Calculated properties

amorphous InGaZnO4 of low density (4.75 g/cm³), Zn atom (bonded to 3 O; 3.28 Å from the defect) at an O vacancy (charge +2; the missing O was bonded to 1 In and 2 Ga; nearest metals In at 2.5 Å, Ga at 2.6 Å, Ga at 2.8 Å, Zn at 3.3 Å and Zn at 3.3 Å)
functional: HSE06 on r2SCAN geometries
remark: such values missed their lab check; a learned potential made the glass
C_Q (e²qQ/h) of ⁶⁷Zn: 51.9 MHz

Cu(111)/Ru(0001) interface (fcc/hcp), the lowest in energy of 3 small samples, listed from the bottom up, matched at 13:12 surface cells, strained by up to 1.4%, each crystal's close-packed rows turned from the last one's by 16°, with about 25% of the atoms exchanged at random between the two interfacial planes
functional: r²SCAN
remark: the mixing is imposed, and needn't be stable
Bader charge per area on the lower Cu (positive = electron loss): 0.7 e/nm²
Q_Bader/A of the upper Ru: -0.7 e/nm²

S-loss channel forming SnS⁻ in DEA to gaseous SnS₂
functional: ωB97M-V//ωB97X-D3(BJ)
remark: not checked against measurements
thermochemical onset at 0 K: 1.39 eV

electron-impact ion-pair formation from gas-phase Al(NH₂)₂ yielding Al(NH₂)⁺ and NH₂⁻
functional: ωB97M-V//ωB97X-D3(BJ)
remark: not checked against measurements
thermochemical onset at 0 K: 10.28 eV

TiO₂/ZrO₂ superlattice (rutile phase, (001) stacking), 3 and 1 cation planes in turn, stress-free, space group Imma, the ideal rutile cell's axes a ≤ b
functional: PBEsol on r2SCAN+rVV10 geometries
remark: not checked against measurements
average Born effective charge of Ti along the a axis: 5.77 e
average Born effective charge of Ti along the b axis: 5.77 e
average Born effective charge of Ti along the c axis: 6.98 e
average Born effective charge of Zr along the a axis: 5.82 e
average Born effective charge of Zr along the b axis: 5.82 e
average Born effective charge of Zr along the c axis: 7.19 e

Si(100)-(2×1), with one Cl on each dimer atom, etch step (*Si)SiCl3 → *SiCl + SiCl2(g) (SiCl2 leaving; once the site has reacted with 2 Cl2; Ge in place of one of the site's Si neighbours), 1.18 nm² cell
functional: HSE06-D3(BJ)//r2SCAN+rVV10
remark: not checked against measurements; includes the strain of a crowded layer
reaction energy to separated products at the most favorable site found: 0.93 eV
surface reaction energy before product desorption: 0.67 eV

H₂SO₄ attack on a Ga(OH)₂(H₂O)-NHGa(OH)₂(H₂O) cluster representing GaN with Ga–N bond rupture in aqueous medium, 3 further explicit waters, etchant at 1 mol/L, its parts already together, a path on which the metal first binds the new group
functional: B3LYP-D4/C-PCM
remark: this method missed its lab check; the metal has fewer neighbors than in many solids, so may react far more easily than its film; the metal may hold too few waters; ωB97M-V's barriers on metals are below measured ones; forms with a further bridge, which can be much lower, were left out
Gibbs free energy increase at 25 °C between the two points that define the ωB97M-V barrier: 70.6 kJ/mol

CH3CH adsorbed on Ru(10-15)
functional: r2SCAN+rVV10//rev-vdW-DF2
remark: the same calculation in rev-vdW-DF2 missed its lab check
ΔEf [CH₄(g)/H₂(g) reference]: 0.93 eV

bare W(110), reaction [C5H7O2]* + HfI4 → I* + [C5H7O2]HfI3* at a full inhibitor layer of acetylacetone (enol) (bound by Hacac → C5H7O2* + ½ H2; 2.7 per nm²), 1.48 nm² cell, gas at 10 Pa
functional: transition-state theory on optB88-vdW//r2SCAN+rVV10
remark: not checked against measurements; the product can fall back, so it assumes a further step that takes 1 s; with estimated vibrations
common logarithm of the net per-site reaction rate in s⁻¹ at 150 °C, competition from other reactions ignored: -13.4
common logarithm of the net per-site reaction rate in s⁻¹ at 250 °C, competition from other reactions ignored: -12.2
common logarithm of the net per-site reaction rate in s⁻¹ at 350 °C, competition from other reactions ignored: -12.5

gaseous MoH2Cl3⁻, triplet, anion of: trichlorodihydridomolybdenum
functional: ωB97X-D3(BJ)
maximum Cl-Mo-H angle: 142 °
H-Mo-H bond angle: 65 °

gaseous GeF4(PH3), name: tetrafluoro(phosphine)germanium
functional: ωB97M-V//ωB97X-D3(BJ)
cation total energy change from the neutral's equilibrium geometry to its own (a weakly bound complex of fragments): -1.93 eV

4H-carborundum, Au at the C position, 4H polytype, hexagonal (h) C site, charge +3, no free-carrier scattering, 1e20 defects/cm³, 300 K, relaxation-time approximation
functional: r2SCAN + T-matrix and Boltzmann transport
remark: this method missed its lab check on dopants that give free carriers; the defect's scattering is probably a little low
upper cutoff frequency for 50% of the cumulative phonon thermal conductivity: 5.5 THz
phonon mean free path (MFP) at which cumulative κ reaches 50% of the total: 150 nm

NH₂/NH₃-terminated AlN(0001), with NH₂ on 3/4 and NH₃ on 1/4 of the topmost Al atoms, reaction N-H* + MoO2Br2 → N-MoOBr2(OH)*, 1.00 nm² cell
functional: r2SCAN+rVV10
remark: not checked against measurements; other bonds change too; the polar slab has an unscreened field
ΔEr for forming the adsorbed products from the non-interacting reactants, with the surface annealed: -0.99 eV

HF/amorphous SiO₂ adsorption system, dried surface with strained, exposed silicon and 1.4 free OH per nm², coverage 0.69 per nm², intact
functional: rev-vdW-DF2//r2SCAN+rVV10
remark: the same calculation in r2SCAN+rVV10 missed its lab check; one small patch, and a learned potential made the glass; the surface is metastable, as it has a lower form
adsorption energy (negative if bound): -0.67 eV

perovskite SrTiO₃ with 4 Ti replaced by Zr in a supercell of 8 formula units, one quasi-random cell, stress-free, space group Cc, pseudocubic axes a ≤ b ≤ c, single domain at 0 K and fixed strain
functional: DFT-LDA
remark: the same calculation in r2SCAN+rVV10 missed its lab check; the cell is polar, so this may be a frozen ferroelectric's response; omits the quantum motion that keeps real SrTiO3 non-polar
lowest eigenvalue of ε(0): 45.8
intermediate principal static dielectric constant: 59.8
highest principal value of the static permittivity tensor: 88.7

2nd TS of Si-O scission in SiO₂ wet etching (etchant HF, water solvent, cluster model Si(OSiH₃)F₂-OSiH₃), 6 further explicit waters, etchant at 1 mol/L, associative path; at this point: Si-O forms
functional: ωB97M-V/SMD//B3LYP-D4
Si–O(leaving group) Wiberg bond index: 0.60
intrinsic atomic orbital partial charge on the central silicon atom: 1.98 e
IAO-derived partial atomic charge on the O being displaced: -0.99 e
Wiberg bond order (WBO) of the forming silicon–oxygen bond: 0.05

adsorbed CH₃CHC on Al-terminated RuAl(100)
functional: r2SCAN+rVV10//rev-vdW-DF2
remark: the same calculation in rev-vdW-DF2 missed its lab check
ΔEf [CH₄(g)/H₂(g) reference]: 3.93 eV

amorphous InGaO_x (In/Ga = 1/5), Ga atom (neighbours O at 1.88, 1.88, 1.96 and 2.00 Å; nearest metal In at 3.00 Å; 2.04 Å from the defect) at an O vacancy (charge +1; the missing O was bonded to 1 In and 2 Ga; nearest metals In at 2.0 Å, Ga at 2.0 Å, Ga at 3.1 Å, Ga at 3.1 Å and Ga at 3.5 Å)
functional: HSE06 on r2SCAN geometries
remark: a learned potential made the glass; this form is never the stable one in HSE06
s contribution to the local spin moment in the PAW sphere: 0.052 electrons
p-projected spin density integrated over the atomic PAW sphere: 0.055 electrons
d-orbital spin population in the atom's PAW sphere: 0.012 electrons

rutile-type TiO₂ with 6 Zr substituted for Ti per 8 formula units, one quasi-random cell, stress-free, space group Cm, the ideal rutile cell's axes a ≤ b, single domain at 0 K and fixed strain
functional: DFT-LDA
remark: the same calculation in r2SCAN+rVV10 missed its lab check; the cell is polar, so this may be a frozen ferroelectric's response; undoped rutile TiO2 comes out much too soft
lowest eigenvalue of ε(0): 39.2
intermediate principal static dielectric constant: 43.0
highest principal value of the static permittivity tensor: 56.8

F⁻-mediated splitting of GeH₂(OH)-SiH₃ (SiGe model cluster) at its Ge–Si bond under aqueous conditions, 3 further explicit waters, etchant at 1 mol/L, associative path
functional: LC-ωPBE-D3(BJ)/SMD//B3LYP-D4
remark: this method missed its lab check; no saddle was found, so a constrained structure stands in for it
G(TS1) − G(separated reactants) for Ge–F formation at 25 °C: 67.8 kJ/mol
Gibbs free energy of TS2 (Ge–Si bond cleavage) relative to the separated reactants at 25 °C: 155.1 kJ/mol

a (110) superlattice of rock-salt SrO and BaO, 2 and 1 cation planes in turn, stress-free
functional: DFT-LDA
remark: not checked against measurements
energy relative to 0.667 rock-salt SrO + 0.333 rock-salt BaO: 46.6 meV per formula unit

adsorbate-free CoO(100), ligand transfer O* + SF4 → O-SF3* + F*, which hands F to a top Co atom (originally bonded to 5 O), 1.42 nm² cell
functional: r2SCAN+rVV10
remark: not checked against measurements; a higher saddle may lie on the way; a surface atom is also pulled from its site
activation barrier relative to the adsorbed state: 1.30 eV

CpH adsorbed on Al-terminated θ-CuAl2(001)
functional: RPBE//rev-vdW-DF2
remark: the same calculation in rev-vdW-DF2 missed its lab check on binding energies
ΔG of adsorption at 200 °C and a pressure of 10 Pa, harmonic adsorbate model: 0.75 eV
ΔG of adsorption at 300 °C and a pressure of 10 Pa, harmonic adsorbate model: 1.02 eV
ΔG of adsorption at 400 °C and a pressure of 10 Pa, harmonic adsorbate model: 1.30 eV

amorphous Si₂N₂O surface terminated with 1.7 NH₂, 3.4 OH and 3.4 NH groups per nm², Ge2H6 adsorbed, 1.18 nm² cell
functional: transition-state theory on rev-vdW-DF2//r2SCAN+rVV10
remark: not checked against measurements; one patch of a glass that a learned potential made; the slab has a lower form
log10 of the first-order rate constant for molecular desorption in s⁻¹ at 150 °C: 12.4